{"formula": "a-SiO2 at a surface coverage of 4.1 OH/nm²", "case": "reaction O-H* + O-InCl2* → (O)2InCl* + HCl (later ligand exchange; following O-H* + InCl3 → O-InCl2* + HCl; the grafted In is bonded to one O and one OH of the surface), slab area 1.45 nm² per cell", "xc": "transition-state theory on HSE06-D3(BJ)//r2SCAN+rVV10", "remark": "r2SCAN+rVV10 missed its lab check on barriers; may be largely strain; one patch of a glass that a learned potential made; the products lie above the transition state; the saddle may be that of another motion", "lg(k/s⁻¹) for passage through the transition state at 100 °C": -6.2, "lg(k/s⁻¹) for passage through the transition state at 200 °C": -2.0, "lg(k/s⁻¹) for passage through the transition state at 300 °C": 0.7, "lg(k/s⁻¹) for passage through the transition state at 400 °C": 2.7}
{"formula": "hydrogen-passivated Ge(100)-2×1 surface with one hydrogen atom on each dimer atom", "case": "etch step (*Ge)2(*GeH)GeF + HF(g) + NH3(g) → (*Ge)2GeF2 + *GeH2 + NH3(g) (HF breaking the Ge-Ge dimer bond, with NH3 as the proton's relay), supercell cross-section 1.28 nm²", "xc": "transition-state theory on rev-vdW-DF2//r2SCAN+rVV10", "remark": "r2SCAN+rVV10 missed its lab check on barriers", "log₁₀ of the surface reaction rate constant k (s⁻¹) from the adsorbed state at 25 °C": -1.1, "log₁₀ of the surface reaction rate constant k (s⁻¹) from the adsorbed state at 250 °C": 5.0}
{"formula": "otherwise H-passivated Si(111) surface", "case": "reaction F* + H* → HF(g) (recombinative desorption) at two neighbouring top atoms (Ge-F and Ge-H), periodic surface cell, 1.15 nm²", "xc": "transition-state theory on rev-vdW-DF2//r2SCAN+rVV10", "remark": "r2SCAN+rVV10 missed its lab check on barriers; a state with two lone dangling bonds may have a lower, spin-polarized form; the products lie above the transition state", "log10[k(400 °C)/s⁻¹]": 1.5, "log10[k(600 °C)/s⁻¹]": 4.2, "log10[k(800 °C)/s⁻¹]": 5.8, "log10[k(1000 °C)/s⁻¹]": 7.0}